r2SCAN+rVV10 gives the reaction 1/2 S2(g) → S(surface) on initially bare Rh(100), after adsorbing 0.9 S per nm² (1.15 nm² cell) (remark: this method missed its lab check; its electronic state is in doubt) a mean reaction energy (from zero up to this coverage) of -3.97 eV. RPBE//r2SCAN+rVV10 predicts that the reaction HF(g) → HF(surface, split or whole) on originally bare (11̄02) face of alpha-Al₂O₃ after uptake of 6.6 HF molecules per square nanometer (lateral cell area of 1.22 nm²) (remark: not checked against measurements) has a mean reaction energy (from zero up to this coverage) of -1.61 eV and a mean reaction energy (from 4.1 per nm² up to this coverage) of -1.39 eV.